DFT results

[r2SCAN + SOC] H-phase Ti2CS (remark: The undoped crystal's own electrons and holes change the coefficient by 10 μV/K or more up to 10²¹ per cm³ at 300 K, up to 10²¹ at 600 K and up to 10²¹ at 900 K, and the second set's often at heavier doping and lower temperature too. Those values hang on the overlap, and on giving electrons and holes the same relaxation time. r2SCAN can close a real gap): intrinsic thermopower at room temperature = -21 μV/K, intrinsic thermopower at 600 K = -27 μV/K, intrinsic thermopower at 900 K = -27 μV/K